Calculations on Si2H6 decomposition (Si2H6* → 2 SiH3*) on Si-terminated Mo3Si(110) predosed with 3.7 N(CH3)2 per nm² (1.35 nm² cell) with RPBE//rev-vdW-DF2 (remark: the layer rearranges into a higher form than its reference, and a lower one may exist; an adsorbate has partly split; an adsorbed state may be short-lived; the search may have missed a lower arrangement of the layer; the top lies below the separated reactants or products) yield an activation energy from the adsorbed reactant of 0.33 eV.
Calculations on the reaction Ti(cyclo[CCHCHCHCH])(Cp)* → Ti(Cp)* + cyclo[CCHCHCHCH]* on N/Ti-terminated TiN(100) with r2SCAN+rVV10//rev-vdW-DF2 (remark: the same calculation in rev-vdW-DF2 missed its lab check) yield an activation energy from the adsorbed reactant of 1.69 eV.
Calculations on cleavage of hydrogen from surface-bound CHCHCHCHC, with CCHCHCHC and H both staying adsorbed, on Mo5Si3(110) terminated by silicon with optB88-vdW//rev-vdW-DF2 (remark: the same calculation in rev-vdW-DF2 missed its lab check) yield an activation energy from the adsorbed reactant of 0.69 eV.
Calculations on the reaction OH* → H* + O* on Al/Rh-terminated RhAl(110) precovered with 5.9 Al(CH3) per nm² (1.01 nm² cell) with r2SCAN+rVV10//rev-vdW-DF2 (remark: the same calculation in rev-vdW-DF2 missed its lab check on clean surfaces' barriers; the surface itself rearranges; the layer rearranges into a higher form than its reference, and a lower one may exist; only an estimate, as no saddle converged) yield an activation energy from the adsorbed reactant of 1.60 eV.
With rev-vdW-DF2, we obtain for CH3OH* → CH3* + OH* on C6H6/Mo(110) (C6H6 precoverage = 1.7 nm⁻²) (1.75 nm² cell) (remark: this method missed its lab check on clean surfaces' barriers; the program warned about an electronic state) an activation energy from the adsorbed reactant of 0.97 eV and a reverse activation energy relative to the separately adsorbed products of 2.83 eV.
Calculations on the surface dissociation step CH3CH(CH2)NCHCNC(CH3)CH3* + * → CH3CH(CH)NCHCNC(CH3)CH3* + H* on Co/Si-terminated CoSi2(110) with r2SCAN+rVV10//rev-vdW-DF2 (remark: the same calculation in rev-vdW-DF2 missed its lab check) yield an activation energy from the adsorbed reactant of 0.49 eV.
Calculations on the reaction Ni(Me-amd)2* → Ni(CH3NC(CH3)NCH2)(Me-amd)* + H* on Al/Ni-terminated NiAl(110) precovered with 11.0 H per nm² (1.64 nm² cell, Me-amd: N,N'-dimethylacetamidinate) with r2SCAN+rVV10//rev-vdW-DF2 (remark: the same calculation in rev-vdW-DF2 missed its lab check on clean surfaces' barriers) yield an activation energy from the adsorbed reactant of 2.01 eV and a transition-state energy referenced to the vapor-phase reactant of -1.40 eV.
Calculations on the reaction Ru(CH2CHCHCH2)(CO)3* → Ru(CH2CHCHCH2)(CO)2* + CO* on Ru(0001) precovered with 1.9 CH2CHCHCH2 per nm² (1.59 nm² cell) with r2SCAN+rVV10//rev-vdW-DF2 (remark: the same calculation in rev-vdW-DF2 missed its lab check on clean surfaces' barriers; a ligand is bound by another atom than usual) yield an activation energy from the adsorbed reactant of 0.63 eV.
Calculations on the splitting of Al(CH2CHCH2)I2* into AlI2* and CH2CHCH2* on the Ni2Al3(10-11) surface with aluminum as the outermost layer with optB88-vdW//rev-vdW-DF2 (remark: the same calculation in rev-vdW-DF2 missed its lab check; the barrier may be too low, as DFT didn't follow the whole path) yield an activation energy from the adsorbed reactant of 0.75 eV and a transition-state energy referenced to the vapor-phase reactant of -2.61 eV.
Calculations on the reaction Si2H6* → 2 SiH3* on Si-terminated PtSi(011) (axes b < a < c) precovered with 5.1 F per nm² (1.58 nm² cell) with r2SCAN+rVV10//rev-vdW-DF2 (remark: the same calculation in rev-vdW-DF2 missed its lab check on clean surfaces' barriers; it may split as it lands; only an estimate, as no saddle converged) yield an activation energy from the adsorbed reactant of 2.09 eV.
With RPBE//rev-vdW-DF2, we obtain for Si3H8* → SiH3SiH2SiH2* + H* on Si-terminated HfSi(210) (b < c < a) (remark: an adsorbate has partly split) an activation energy from the adsorbed reactant of 0.27 eV.
With rev-vdW-DF2, we obtain for AlH3Cl* → AlH3* + Cl* on D0₂₃-ZrAl3(110), Al-terminated (remark: this method missed its lab check) an activation energy from the adsorbed reactant of 0.15 eV.